formula; case; theory; remark; C_Q(¹⁷O) [MHz]; quadrupole asymmetry parameter η
amorphous InGaZnO4; O atom (bonded to 1 In, 1 Ga and 1 Zn at 1.84 to 2.07 Å), defect-free, quenched sample 2; r2SCAN meta-GGA; "such values missed their lab check; a learned potential made the glass"; 4.36; 0.25